DFT results

crystal & case & theory & remark & result \\
\hline
amorphous SiO2 with 4.1 OH per nm² & reaction Mo(CO)6 → Mo(CO)5* + CO at a full inhibitor layer of butylphosphonic acid (bound by BuPO3H2 + OH* → PC4H10O3* + H2O; 3.4 per nm²), less one molecule per cell,, 1.45 nm² cell & HSE06-D3(BJ)//r2SCAN+rVV10 & not checked against measurements; one patch of a glass that a learned potential made; the slab has a lower form & ΔE_r for forming the adsorbed products from the non-interacting reactants 0.95 eV; ΔE, separated reactants → separated products 1.10 eV \\
loss of a C atom from COH* to the Ir(111) surface, leaving OH* + C* & - & optB88-vdW//rev-vdW-DF2 & not checked against measurements & reaction energy relative to isolated adsorbed species, without coadsorbate interactions 0.81 eV \\
surface reaction CH3CHCHC_ads → CH2CHCHC_ads + H_ads on single-crystal Rh(211) & - & r2SCAN+rVV10//rev-vdW-DF2 & not checked against measurements; the slab's lower magnetic state isn't used & reaction energy relative to isolated adsorbed species, without coadsorbate interactions -0.45 eV \\
surface reaction CHCHCHCCHO_ads → CHCHCHCCO_ads + H_ads on single-crystal Cu(111) & - & rev-vdW-DF2 & not checked against measurements & reaction energy relative to isolated adsorbed species, without coadsorbate interactions 0.45 eV \\